DFT results

adsorbed Co monomer on a pseudomorphic Ag double layer on Ru(0001) by r²SCAN+rVV10 (remark: not checked against measurements; a lower site may have been missed; the adatom is metastable, as it's lower once it enters or rearranges the surface; it may sink or react before it hops; the adatom is partly embedded, or the surface buckles under it; probably depends on the cell's size; the added element's arrangement is assumed) → E_a (exchange mechanism, adatom with surface atom) 0.623 eV
single Ir adatom on the Zr(0001) surface by PBEsol (remark: the same calculation in r2SCAN+rVV10 missed its lab check on barriers; the adatom is metastable, as it's lower once it enters or rearranges the surface; probably depends on the cell's size) → E_a (exchange mechanism, adatom with surface atom) 0.932 eV
single Si adatom on the Al(100) surface by PBEsol (remark: the same calculation in r2SCAN+rVV10 missed its lab check on barriers; may be too low, as the atom has already sunk at this saddle) → E_a (exchange mechanism, adatom with surface atom) 0.381 eV